First-principles data

Ba2SrSnSe4 (No. 10) by r²SCAN + SOC => spin-splitting energy ΔE (VB) 0.00 meV, k-linear spin-splitting coefficient of the valence band 0.00 eV Å, conduction band spin-splitting energy 0.00 meV, conduction band spin splitting parameter α_c 0.00 eV Å
Sc2GaSi (No. 38) by r²SCAN => shear modulus μ 67.1 GPa, elastic modulus (E) 163 GPa, transverse contraction ratio 0.21, calculated density 4.10 g cm⁻³, inverse volume compressibility 94.7 GPa, A_U 0.40
CoFe3V2(PO4)6 (No. 1) by r²SCAN+U => NN P–O separation 1.51 Å, NN Co–O separation 1.87 Å, NN Fe–O separation 1.90 Å, NN V–O separation 2.03 Å
SrIrTeO6 (No. 163) by r²SCAN shifted to the HSE06 gap => refractive index extrapolated to infinite wavelength 2.16, electronic dielectric constant 4.68, refractive index at 589 nm 2.02, long-wavelength refractive-index anisotropy 0.391, refractive-index anisotropy at 589 nm 0.418, photon energy at which the direct absorption coefficient reaches 1 μm⁻¹ 1.81 eV